DFT results

Zr4PdAu in P4/mmm was studied in rMS-RPBEl, where its volume equals 20.6 Å³/atom.
Within r²SCAN, triclinic LaScPt2O8 in P-1, #2 is found to have a volume of 13.7 Å³/atom.